[DFT-PBEsol] BiCaCu in P6₃mc, (10-10) facet, 11.9 Å film (remark: doubtful: the cells may differ in a second way, such as a distortion that only some of them made, so their differences needn't come from the stated change): surface formation energy = 0.95 J/m^2
[DFT-r2SCAN] Ga5Al3N6P2 in Cm, B substituting for Al (site 3 of 3), 1 in 6: substitution energy E_sub = 2.71 eV
[DFT-PBEsol] CdZnSi2As4 in I-4, Ag substituting for Cd, 1 in 5: substitution energy E_sub = 0.98 eV
[DFT-PBEsol] As₄CuHf₂ in P-4m2, neutral arsenic-on-copper antisite defect, 28-atom cell, from the pure elements (remark: doubtful): defect formation enthalpy ΔH_f = 2.48 eV
[DFT-r2SCAN] Na2SrCoO4 in I-4 (remark: doubtful): hole effective mass (harmonic mean over directions) = 3.278 m₀
[MACE-MPA-0 (machine-learned potential)] Mg₂SeTe in R-3m, (11-20) facet, 6.0 Å film: surface formation energy = 0.53 J/m^2
[r2SCAN+SOC] MoRu2Si in P4/mmm: ΔE_f = -0.38 eV per atom
[DFT-HSE06] SeTe₃W₂, sheet: N(E) within ~0.4 eV of E_F = 0.124 states/eV per atom
[BEEF-vdW] C₅Ta₂VW₂ in I4/mmm: N(E) within ~0.4 eV of E_F = 0.489 states/eV per atom
[DFT-r2SCAN] Mg2Cd5ZnS8 in Cm: unit-cell parameter a = 15.05 Å, length of lattice vector b = 4.074 Å, lattice parameter c = 14.14 Å
[DFT-PBEsol] RuTa₈ in I4/mmm: lowest zone-centre optic mode frequency (negative when imaginary) = 91.96 1/cm
[r2SCAN+SOC] CN₂Nb₂Ti in I4/mmm, (1 1 0) facet, 6.5 Å film: N(E) within ~0.2 eV of E_F = 0.440 states/eV per atom
[DFT-HSE06] InPtZn in F-43m, (1 1 0) facet, 8.7 Å film: theoretical band gap = 0.00 eV
[r2SCAN+D3(BJ)-ATM] Cd₇S₂Te₅ in R3m, neutral tellurium vacancy (site 4 of 5), 42-atom cell: theoretical largest energy gap near the Fermi level = 0.555 eV, theoretical energy gap between occupied and unoccupied states = 0.555 eV
[HSEsol] C₄CaCdN₄S₄ in C2 (remark: doubtful): hole effective mass (harmonic mean over directions) = 4.298 m₀
[DFT-r2SCAN] PtPd5As in P4/mmm, Ga substituting for As, 1 in 4: substitution energy E_sub = -0.28 eV
[BEEF-vdW] NTiZr₂ in Immm: N(E) within ~0.2 eV of E_F = 0.798 states/eV per atom, avg. Fermi velocity v_F = 2.790 10⁵ m/s
[PET-MAD-S 1.6 (machine-learned potential)] Pb3SnSSe3 in Amm2, neutral Se vacancy (next to 4 Pb and 2 Sn), 32-atom cell, from the pure elements: defect formation enthalpy ΔH_f = 2.51 eV
[GAM] triclinic La₂O₉W₂, substitutional selenium on the tungsten site (5-fold site), 1 in 4: theoretical largest energy gap near the Fermi level = 2.894 eV, theoretical energy gap between occupied and unoccupied states = 2.894 eV
[WC] D019 Fe₃Ge in P6₃/mmc, (10-11) facet, 12.0 Å film (remark: doubtful: it includes the strain energy of another functional's geometry): surface formation energy = 2.71 J/m^2
[DFT-PBEsol] CoFe₄NiPt₂ in P4mm, (1 1 0) facet, 9.4 Å film: N(E) within ~0.2 eV of E_F = 0.903 states/eV per atom, highest spin moment of any atom = 3.142 μ_B
[vdW-DF-C09] Hf₂S₅TaTe in P1, substitutional selenium on the sulfur site (site 2 of 5), 1 in 20 (remark: doubtful: it includes the strain energy of another functional's geometry): substitution energy E_sub = 0.68 eV
[DFT (LDA)] Ba₃ClInS₄ in I4/mcm, neutral indium vacancy, 36-atom cell (remark: doubtful): theoretical largest energy gap near the Fermi level = 1.493 eV
[DFT-PBEsol] AlAs₃Ga₃N in Pmm2, neutral arsenic vacancy (site 2 of 3), 32-atom cell: N(E) within ~0.4 eV of E_F = 0.124 states/eV per atom
[PET-MAD-S 1.6 (machine-learned potential)] Ag₃CuFr₃Rb in Fmmm: highest Γ-point phonon frequency of the simulation cell = 69.77 1/cm, formation energy referenced to the Pmmm phases of Fr₃RbAg₄ and Fr₃RbCu₄ = -0.514 meV per atom
[DFT-r2SCAN] AgAuGa₆Ti₈ in I4/mmm: crystal density = 7.289 g/cm^3, average nearest-neighbour interatomic distance = 2.783 Å, unit-cell parameter a = 3.982 Å, lattice parameter c = 31.79 Å, average nearest-neighbor distance around Au (CN = 12) = 2.864 Å, average nearest-neighbor distance around Ag (CN = 12) = 2.864 Å
[DFT-PBEsol] Hg₅S₆Zn in P3m1, substitutional silver on the mercury site (site 2 of 5), 1 in 20 (remark: doubtful: the moment doesn't fit the electron count, so bands are partly filled on this k-mesh): M_tot per cell = 0.553 μ_B, highest spin moment of any atom = 0.067 μ_B
[DFT-HSE06] BiCuMnSe₃ in P2₁/m, (0 1 0) facet, 5.9 Å film (remark: not the ground state): conduction band minimum below the vacuum level = 4.35 eV
[DFT-HSE06] AsRu₆Ti₅, (001) film, about 13 Å thick (on the ordered crystal's own axes), with Mn for the outermost Ti: net magnetic moment μ = 0.75 Bohr magnetons per atom
[MACE-MPA-0 (machine-learned potential)] As₂Ga₂In₃Sb₃ in Imm2, neutral arsenic vacancy (next to 4 Ga), 30-atom cell, from the pure elements: defect formation enthalpy ΔH_f = 2.27 eV
[DFT (LDA)] Hf₃N₂Zr in P-3m1, neutral zirconium self-interstitial, 36-atom cell, from the pure elements (remark: doubtful: it includes the strain energy of another functional's geometry): defect formation enthalpy ΔH_f = 4.75 eV
[DFT-r2SCAN] MgPt₅Zn₄ in P4/mmm, (1 0 1) facet, 8.5 Å film: average nearest-neighbour interatomic distance = 2.584 Å, separation of the film's two opposite outermost atomic planes = 7.712 Å, min. internuclear distance = 2.530 Å